First-principles data

Formula  Symmetry  Case  lab value  Method  Result
Rh5Ga2As  Pbam  +1.5% biaxial strain in the (100) plane, other dimensions held  -  PBE  DOS within ~0.4 eV of E_F 0.554 states/eV per atom
V₁₂AlSn₃  Pmmm  (100) plane strained biaxially by +0.75%  -  PBE  volume per atom 15.0 Å³/atom
rutile TiO2  P42/mnm  -  smallest direct gap = 3.2 eV (rutile)  PBE  calculated minimum direct band gap 1.790 eV
Ga6P5As  Cm  -  -  LDA  directionally averaged hole effective mass (harmonic mean) 0.164 mₑ